Computed values

compound	method	remark	result
homogeneous gas reaction in which WO2Cl2 and AlH3 swap ligands to yield WH(O)2Cl and AlH2Cl	r2SCAN-D4//ωB97X-D3(BJ)	not checked against measurements	reaction enthalpy at 298 K -28.9 kJ/mol
gas-phase reaction CH3C(NH)NH2 → CH3CN + NH3	optB88-vdW//PBE0-D3(BJ)	not checked against measurements	reaction enthalpy at 298 K 40.0 kJ/mol
gas-phase reaction cyclo[CH(CH(CH3)2)CH2CH2CH(CH3)CH2CH2] → cyclo[C(CH3)CH2CH2CH(CH(CH3)2)CH2CH] + H2	PBE0-D3(BJ)	not checked against measurements	reaction enthalpy at 298 K 115.2 kJ/mol; reaction entropy at 298 K and 1 bar 136 J/(mol K)
gas-phase reaction CH3CH(CH3)CHC(CH3)CH3 → CH3CHCHC(CH3)CH3 + CH3	ωB97M(2)//PBE0-D3(BJ)	-	reaction enthalpy at 298 K 312.0 kJ/mol